{"compound": "HgGaTeI", "system": "Zn at the Ga position in a sheet, 1 out of 9", "method": "DFT (r2SCAN)", "remark": "doubtful", "electron affinity [eV]": 5.22}